When Ca3 Se1 Te2 (P6̄m2) is calculated with rev-vdW-DF2, the average volume per atom is 30.4 A^3/atom.